DFT results

[vdW-DF3-opt2] rock-salt EuTe in Fm-3m (remark: the same as without the splitting, since it is a metal in vdW-DF3-opt2): NAC-corrected ω_max at Γ = 120 cm-1 [measured: EuTe (phase not stated): zone-centre LO phonon 145 cm⁻¹ (1.8 K, resonant Raman scattering)]
[vdW-DF-cx] V2GeC in P6_3/mmc, No. 194 (remark: the same as without the splitting, since it is a metal in vdW-DF-cx): NAC-corrected ω_max at Γ = 690 cm-1
[r2SCAN+rVV10] zinc-blende gallium monophosphide: NAC-corrected ω_max at Γ = 400 cm-1, ω_LO(Γ) = 400 cm-1 [measured: zone-centre LO phonon 405.4 cm⁻¹ (single crystal, Raman scattering)]
[PBE0] calcium wolframate in I4_1/a, No. 88: NAC-corrected ω_max at Γ = 949 cm-1
[SCAN] rock-salt NbC in Fm-3m (remark: the same as without the splitting, since it is a metal in SCAN): NAC-corrected ω_max at Γ = 520 cm-1
[HSE06] YLF (lithium yttrium tetrafluoride): NAC-corrected ω_max at Γ = 575 cm-1
[PBE+D3] γ-copper monoiodide in F-43m, No. 216: NAC-corrected ω_max at Γ = 155 cm-1, ω_LO(Γ) = 155 cm-1 [measured: zone-centre LO phonon 18.7 meV, or 151 cm⁻¹ (zincblende, 4 K)]
[PBE+D3] YVO4 in I41/amd: NAC-corrected ω_max at Γ = 941 cm-1
[PBE] bismuthinite (bismuth sulphide) in Pnma, No. 62: NAC-corrected ω_max at Γ = 289 cm-1
[revPBE+D3] xenotime yttrium(III) phosphate: NAC-corrected ω_max at Γ = 1152 cm-1
[PBE0] antifluorite dimagnesium silicide: NAC-corrected ω_max at Γ = 358 cm-1, ω_LO(Γ) = 358 cm-1 [measured: zone-centre LO phonon 350 cm⁻¹ (300 K, free-carrier Drude term subtracted, dispersive Fourier reflection spectroscopy)]
[HSEsol] indium monoantimonide-I: NAC-corrected ω_max at Γ = 194 cm-1, ω_LO(Γ) = 194 cm-1 [measured: zone-centre LO phonon 197 cm⁻¹ (cubic)]
[LDA] rock-salt potassium bromide in Fm-3m, No. 225: NAC-corrected ω_max at Γ = 172 cm-1, ω_LO(Γ) = 172 cm-1 [measured: zone-centre LO phonon 165 cm⁻¹ (infrared reflectivity oscillator fit)]
[PBE+U] chalcopyrite copper iron disulfide (remark: the same as without the splitting, since it is a metal in PBE+U): NAC-corrected ω_max at Γ = 317 cm-1
[PBEsol] double perovskite Ba2MgWO6 in Fm-3m: NAC-corrected ω_max at Γ = 806 cm-1
[r2SCAN+rVV10] rock-salt strontium monoselenide in Fm-3m, No. 225: NAC-corrected ω_max at Γ = 206 cm-1, ω_LO(Γ) = 206 cm-1 [measured: zone-centre LO phonon 201 cm⁻¹]
[vdW-DF-cx] orthorhombic tungsten(IV) telluride (remark: the same as without the splitting, since it is a metal in vdW-DF-cx): NAC-corrected ω_max at Γ = 234 cm-1
[HSE06] rutile magnesium difluoride: NAC-corrected ω_max at Γ = 617 cm-1
[HSEsol] rhombohedral Bi2Te3 in R-3m: NAC-corrected ω_max at Γ = 149 cm-1
[SCAN] indium(II) telluride in Fm-3m, No. 225 (remark: the same as without the splitting, since it is a metal in SCAN): NAC-corrected ω_max at Γ = 83.3 cm-1
[PBEsol] α-elemental tin in Fd-3m, No. 227 (remark: the same as without the splitting, since it has no polar mode): NAC-corrected ω_max at Γ = 180 cm-1 [measured: zone-centre LO phonon 6 THz (α, 90 K, inelastic neutron scattering)]
[LDA] YbPO4 in I41/amd (remark: the same as without the splitting, since it is a metal in LDA): NAC-corrected ω_max at Γ = 1059 cm-1
[PBE0] ceria (ceric oxide) in Fm-3m, No. 225: NAC-corrected ω_max at Γ = 589 cm-1, ω_LO(Γ) = 589 cm-1 [measured: zone-centre LO phonon 585 cm⁻¹ (F1u mode)]
[LDA] zinc-blende BP in F-43m: NAC-corrected ω_max at Γ = 829 cm-1, ω_LO(Γ) = 829 cm-1 [measured: zone-centre LO phonon 829 cm⁻¹ (zincblende)]
[optB86b-vdW] Sn4As3 in R-3m (remark: the same as without the splitting, since it is a metal in optB86b-vdW): NAC-corrected ω_max at Γ = 164 cm-1
[r2SCANh] tetragonal sodium tetrathioantimonate in P-42_1c, No. 114: NAC-corrected ω_max at Γ = 411 cm-1
[BEEF-vdW] germanium-I (remark: the same as without the splitting, since it has no polar mode): NAC-corrected ω_max at Γ = 270 cm-1 [measured: zone-centre LO phonon 300 cm⁻¹ (diamond, degenerate with TO)]
[r2SCAN, harmonic] K4Nb6O17 in Pna21: NAC-corrected ω_max at Γ = 937 cm-1
[r2SCAN+rVV10] orthorhombic YFO (remark: with HSE06's ε∞): NAC-corrected ω_max at Γ = 696 cm-1
[r2SCAN0] LaVO4 in P21/c: NAC-corrected ω_max at Γ = 990 cm-1
[r2SCAN+rVV10] BN in F-43m: NAC-corrected ω_max at Γ = 1305 cm-1, ω_LO(Γ) = 1305 cm-1 [measured: zone-centre LO phonon 161.7 meV, or 1304 cm⁻¹ (zincblende)]
[MS2] spinel LiTi2O4 in Fd-3m, No. 227 (remark: the same as without the splitting, since it is a metal in MS2): NAC-corrected ω_max at Γ = 638 cm-1